First-principles data

the reaction CH3N(CH)CH3* + O* → CH3N(C)CH3* + OH* on W(110) was studied in rev-vdW-DF2 (remark: this method missed its lab check), where its barrier height from the separately adsorbed reactants equals 1.18 eV.